Task: estimate the HISS result for a F atom occupying an O lattice site (F_O) in α-quartz germania (N↑ − N↓ equivalent to 0 μB at q = +1 and 1 μB at q = 0) (remark: one charge is never the lowest (negative U); one vibration describes it poorly; from an extrapolated curve; such values missed their lab check).
Answer: Huang Rhys factor (charge 0, from the geometry of charge +1) 89

Q: What does DD-r²SCAN give for a Sb atom occupying an Y lattice site (Sb_Y) in cubic yttria (Ia-3, cubic) (at the Y site with 6 O neighbors (average distance 2.28 Å), spin moment 0 μB in the 0 charge state and 1 μB in the -1 charge state, with the 0 charge state in a metastable structure) (remark: one charge is never the lowest (negative U); one vibration describes it poorly; such values missed their lab check)?
A: The Huang Rhys factor (charge 0, from the geometry of charge -1) is 69, the effective phonon energy (charge 0, along the 0/-1 configuration coordinate) is 27 meV, the Huang Rhys factor (charge -1, from the geometry of charge 0) is 76 and the effective phonon energy (charge -1, along the 0/-1 configuration coordinate) is 22 meV.

Q: What does HSE06 give for S on O's site next to interstitial H in α-quartz SiO2 (P3221) (net spin 1 μB at charge 0 and 0 μB at charge -1, in a metastable form at charge -1) (remark: one charge is never the lowest (negative U); one vibration describes it poorly; such values missed their lab check)?
A: The Huang Rhys factor (charge 0, from the geometry of charge -1) is 61, the effective phonon energy (charge 0, along the 0/-1 configuration coordinate) is 34 meV, the Huang Rhys factor (charge -1, from the geometry of charge 0) is 37, the effective phonon energy (charge -1, along the 0/-1 configuration coordinate) is 71 meV and the emission width at 0 K (hole capture at charge -1) is 0.67 eV.

Task: estimate the r²SCAN result for interstitial H in 2H-WS2 (P63/mmc) (net spin 0 μB at charge +1 and 1 μB at charge 0, in a metastable form at charge +1) (remark: one vibration describes it poorly; such values missed their lab check).
Answer: Huang Rhys factor (charge +1, from the geometry of charge 0) 9.8, effective phonon energy (charge +1, along the +1/0 configuration coordinate) 59 meV and effective phonon energy (charge 0, along the +1/0 configuration coordinate) 59 meV

Q: What does HSE06 give for a vacancy of Ti in anatase TiO2 (I41/amd) (net spin 0 μB at charge -2 and 1 μB at charge -3, in a metastable form at charge -2) (remark: one charge is never the lowest (negative U); a lower electronic state was found; one vibration describes it poorly; such values missed their lab check)?
A: The Huang Rhys factor (charge -2, from the geometry of charge -3) is 29, the effective phonon energy (charge -2, along the -2/-3 configuration coordinate) is 85 meV and the effective phonon energy (charge -3, along the -2/-3 configuration coordinate) is 39 meV.

Q: What does HSE06 give for a F–Sc defect pair (F_N–Sc_Ga) in wurtzite gallium nitride (P63mc, hexagonal) (N↑ − N↓ equivalent to 0 μB at q = +2 and 1 μB at q = +1) (remark: one charge is never the lowest (negative U); one vibration describes it poorly; such values missed their lab check)?
A: The Huang Rhys factor (charge +2, from the geometry of charge +1) is 47, the effective phonon energy (charge +2, along the +2/+1 configuration coordinate) is 29 meV, the effective phonon energy (charge +1, along the +2/+1 configuration coordinate) is 30 meV and the emission width at 0 K (hole capture at charge +1) is 0.49 eV.

Task: estimate the r²SCAN result for a C atom occupying an Al lattice site (C_Al) in wurtzite aluminum nitride (μ_tot(q = -1) = 0 μB, μ_tot(q = -2) = 1 μB, q = -1 in a metastable atomic configuration) (remark: it has rearranged away from the named sites; one charge is never the lowest (negative U); one vibration describes it poorly; such values missed their lab check).
Answer: Huang Rhys factor (charge -1, from the geometry of charge -2) 22, effective phonon energy (charge -1, along the -1/-2 configuration coordinate) 64 meV, effective phonon energy (charge -2, along the -1/-2 configuration coordinate) 40 meV and emission width at 0 K (hole capture at charge -2) 0.39 eV

Task: estimate the HSE06 result for a Si interstitial (Si_i) in diamond cubic silicon (Fd-3m, cubic) (μ_tot(q = +1) = 1 μB, μ_tot(q = 0) = 0 μB, q = 0 in a metastable atomic configuration) (remark: one charge is never the lowest (negative U); one vibration describes it poorly; such values missed their lab check).
Answer: Huang Rhys factor (charge +1, from the geometry of charge 0) 23, effective phonon energy (charge +1, along the +1/0 configuration coordinate) 19 meV, Huang Rhys factor (charge 0, from the geometry of charge +1) 17, effective phonon energy (charge 0, along the +1/0 configuration coordinate) 12 meV, emission width at 0 K (electron capture at charge +1) 0.10 eV and emission width at 0 K (hole capture at charge 0) 0.19 eV

Q: What does DD-r²SCAN give for a vacancy–H defect pair (V_In–H_i) in InGaZnO4 (IGZO) (P2/m, monoclinic) (cation-ordered model, 6-fold O-coordinated In site, mean neighbour distance 2.19 Å, spin moment 2 μB at charge +2 and 1 μB at charge +1) (remark: the same atoms are lower as another defect; one vibration describes it poorly; from an extrapolated curve; such values missed their lab check)?
A: The Huang Rhys factor (charge +2, from the geometry of charge +1) is 96.

Task: estimate the HSE06 result for an oxygen–zirconium divacancy (V_O–V_Zr) in ordered Hf0.5Zr0.5O2 (Pc, monoclinic) (O site, 2 Hf + 1 Zr neighbours at a mean 2.11 Å, net moment 0 μB at charge +2 and 1 μB at charge +1, metastable form at charge +2) (remark: a lower electronic state was found; one charge would lose its carrier to a band; one vibration describes it poorly; such values missed their lab check).
Answer: Huang Rhys factor (charge +2, from the geometry of charge +1) 48, effective phonon energy (charge +2, along the +2/+1 configuration coordinate) 18 meV, Huang Rhys factor (charge +1, from the geometry of charge +2) 50, effective phonon energy (charge +1, along the +2/+1 configuration coordinate) 32 meV and emission width at 0 K (electron capture at charge +2) 0.43 eV

Q: What does DD-r²SCAN give for Sn on C's site next to interstitial H in C (Fd-3m) (net spin 0 μB at charge +1 and 1 μB at charge 0) (remark: the pair isn't bound at some charges; one vibration describes it poorly; such values missed their lab check)?
A: The Huang Rhys factor (charge +1, from the geometry of charge 0) is 13, the effective phonon energy (charge +1, along the +1/0 configuration coordinate) is 131 meV, the Huang Rhys factor (charge 0, from the geometry of charge +1) is 7.7, the effective phonon energy (charge 0, along the +1/0 configuration coordinate) is 109 meV and the emission width at 0 K (hole capture at charge 0) is 0.24 eV.

Task: estimate the r²SCAN result for a Ta atom occupying an Al lattice site (Ta_Al) in α-aluminum oxide (R-3c, rhombohedral) (N↑ − N↓ equivalent to 3 μB at q = -1 and 2 μB at q = -2) (remark: one vibration describes it poorly; such values missed their lab check).
Answer: Huang Rhys factor (charge -1, from the geometry of charge -2) 48, effective phonon energy (charge -1, along the -1/-2 configuration coordinate) 44 meV, effective phonon energy (charge -2, along the -1/-2 configuration coordinate) 49 meV and emission width at 0 K (hole capture at charge -2) 0.59 eV